The (201) surface of HfSi in Pnma (outer planes as cut: Si/HfSi/Hf/Hf at depths of 0.0/0.6/1.2/1.4 Å, axes: 6.9 × 3.8 × 5.2 Å) was studied in r2SCAN+rVV10//rev-vdW-DF2 (remark: not checked against measurements), where its work function φ equals 4.50 eV.
interstitial C at the asymmetric 40.5° grain boundary (5 -14 3)/(-5 -13 6) (Σ23) in bcc Mo (site ranked 43 of 82 from the most stable by a learned potential, 0.66 solute atoms per nm²) was studied in RPBE (remark: not checked against measurements), where its energy change on moving the solute from its most stable site in bulk Mo to this site (negative if bound) equals -1.08 eV.
SrIrIn2 in Cmcm (relaxed using the r2SCAN functional, a the shortest axis and b the longest) was studied in r2SCAN, where its Sharvin conductance per unit area through the (001) plane equals 0.463 ×10¹⁵ S/m², its Sharvin conductance per unit area through the (100) plane equals 0.511 ×10¹⁵ S/m², its Sharvin conductance per unit area through the (010) plane equals 0.257 ×10¹⁵ S/m², its Sharvin conductance per unit area through the (110) plane equals 0.488 ×10¹⁵ S/m², its Sharvin conductance per unit area through the (101) plane equals 0.502 ×10¹⁵ S/m² and its Sharvin conductance per unit area through the (011) plane equals 0.422 ×10¹⁵ S/m².
Within HSE06-D3//r2SCAN+rVV10, Sn(NMe2)4 adsorbed on bare InP(110) (coverage 0.68 per nm², intact) (remark: the same calculation in r2SCAN+rVV10 missed its lab check; partly dissociated, with a bond stretched by over 18%; at best metastable, as a reacted form is lower in r2SCAN+rVV10) is found to have a binding energy to the surface (negative if bound) of -2.40 eV.
A Ga atom (bonded to 4 O at 1.81 to 1.88 Å) (the lower in coupling of 2 such) in amorphous InGaZnO4 cooled from the melt at 3 K/ps (undefected host, quenched structure no. 5) was studied in r2SCAN with semicore states (remark: such values missed their lab check; a learned potential made the glass), where its ⁷¹Ga quadrupolar coupling constant C_Q equals -18.7 MHz.
Within PBEsol on HSE06 geometries, the point defect Ge_N in wurtzite aluminium nitride (+1 charge state, spin-1, near-Cs symmetry) is found to have a total spin population on the Al atoms of 0.47 electrons, a total spin population on the Ge atoms of 0.86 electrons and a total spin population on the N atoms of 0.67 electrons.
One H2 molecule in amorphous C96H54 (a-C:H, [H] = 36 at.%) was studied in rev-vdW-DF2 on r2SCAN+rVV10 geometries (remark: the same calculation in r2SCAN+rVV10 missed its lab check on average over such films; the glass is a bond-switching model), where its median permeation activation energy EP (5 cells, maximum along the most favorable pathway through the glass, measured from the free gas) equals 0.67 eV and its median percolation barrier for diffusion through 5 glass cells, each measured from its deepest site equals 0.81 eV.
the dissociative attachment process e + SiClI → I + SiCl⁻ in the gas phase was studied in r2SCAN-D4//ωB97X-D3(BJ) (remark: not checked against measurements), where its thermodynamic threshold (T = 0 K) equals 1.60 eV.
the gas-phase reaction GeMe3(NHEt) → GeMe3 + NHEt was studied in a collision-limit estimate on ωB97M-V//PBE0-D3(BJ) (remark: not checked against measurements), where its log₁₀ of the upper-bound high-pressure-limit rate coefficient in s⁻¹ at 200 °C equals -18.3, its log₁₀ of the upper-bound high-pressure-limit rate coefficient in s⁻¹ at 300 °C equals -11.8 and its log₁₀ of the upper-bound high-pressure-limit rate coefficient in s⁻¹ at 400 °C equals -7.2.
Within r2SCAN, V_O–2H complex near the interface of a-Al2O3 on a-In3GaZn2O8 (5.2 angstroms inside the Al2O3 (amorphous) from interface 1) (remark: one site in one model; a nearby site is lower; a lower state of another sort isn't counted; a lower structure may be missing; not checked against measurements) is found to have a binding energy, positive = bound, referenced to 2 separate H interstitial atoms 5.8 Å into the amorphous Al2O3, at EF = EC(a-In3GaZn2O8) of -0.21 eV.
An O atom (bonded to 1 In and 3 Zn; 3.59 Å from the defect) at an O vacancy (charge +2; the missing O was bonded to 1 In and 3 Zn; nearest metals In at 2.0 Å, Zn at 2.4 Å, Zn at 2.4 Å, Zn at 2.5 Å and Zn at 3.1 Å) in a-In–Ga–Zn–O with cation ratio In:Ga:Zn = 1:1:4 was studied in r2SCAN (remark: such values missed their lab check; a learned potential made the glass; the sign means little, as η is near 1), where its ¹⁷O quadrupole coupling constant (C_Q) equals 2.32 MHz and its EFG asymmetry parameter η equals 0.99.
An In atom (bonded to 6 O; 3.53 Å from the defect) at interstitial H (charge -1; as a hydroxyl; nearest metals Ga at 2.4 Å, Zn at 2.5 Å, Ga at 2.8 Å, Ga at 2.9 Å and In at 3.0 Å) in a-In–Ga–Zn–O with cation ratio In:Ga:Zn = 4:2:3 was studied in r2SCAN (remark: not checked against measurements; a learned potential made the glass; it may ionize in a larger cell; metals trap two of the electrons, and in HSE06 such forms are almost never as stable as charge +1; includes a lasting rearrangement of the glass; without the cell's charged background, about 0.2 eV higher per unit of positive charge; with the core hole its sign may differ), where its initial-state In 1s core-level shift (CLS) from the mean In binding energy in the defect-free film equals 0.25 eV and its change in the atom's initial-state In 1s binding energy on introducing the defect equals -0.01 eV.
Within PBEsol, the type A step (close-packed edge, {100}-type riser) between (111) terraces of nickel disilicide (fluorite structure, unreconstructed, terrace ending in a whole Si-Ni-Si layer, one layer high, from the vicinal (223) surface with terraces 15.4 Å wide, second lowest-energy edge termination in PBEsol at midway chemical potentials, whose least coordinated atom is Si with 5 neighbours, with 1 more Si atom per period than the crystal and its terraces would have, mean over the Si atoms with 6 neighbours within 2.80 Å) is found to have an atomic shift from the bulk-truncated position perpendicular to the vicinal plane (positive toward the vacuum) of -0.10 Å and a mean signed deviation of bond lengths from their bulk values of -1.9 %.
Within r2SCAN+rVV10//rev-vdW-DF2, N2H4* → NH2NH* + H* on Cp-precovered Ru(0001) (1.9 Cp/nm²) (periodic surface cell of 1.59 square nanometres) (remark: the same calculation in rev-vdW-DF2 missed its lab check on clean surfaces' barriers; any barrier to entering the layer is left out) is found to have a transition-state energy relative to the gas-phase reactant of -0.58 eV.
Within CCSD(T)//ωB97X-D3(BJ), Br⁺ fragment ion production via e⁻ + WBr4 → WBr3 + Br⁺ + 2e⁻ in the gas phase (remark: not checked against measurements) is found to have a thermodynamic threshold (T = 0 K) of 14.86 eV.
Within RPBE//rev-vdW-DF2, CHC* + O* → C2* + OH* on Rh(111) (remark: not checked against measurements) is found to have an energy of reaction with all species adsorbed separately of 0.89 eV.